Computed values

Formula & Theory & Remark & Activation entropy at 298 K and 1 bar (from separated reactants, singlet path) [J/(mol K)] & Zero-point contribution to the activation enthalpy (from separated reactants, singlet path) [kJ/mol] \\
\hline
the gas-phase protolysis Pt(MeCp)(CH3)(NH2)2 + NH3 → Pt(MeCp)(NH2)3 + CH4 & ωB97X-D3(BJ) & - & -158.2 & -4.2 \\
the gas-phase protolysis TaBr5 + PH3 → Ta(PH2)Br4 + HBr & ωB97X-D3(BJ) & - & -150.7 & -1.1 \\
homogeneous gas-phase silylation step SiF4 + SiH2Cl2 → SiHCl2SiF3 + HF & ωB97X-D3(BJ) & - & -143.5 & -5.1 \\
gas-phase proton-transfer reaction RuHCl3 + H2 → RuH2Cl2 + HCl & ωB97X-D3(BJ) & a ground state's spin is unsure & -104.4 & 7.1 \\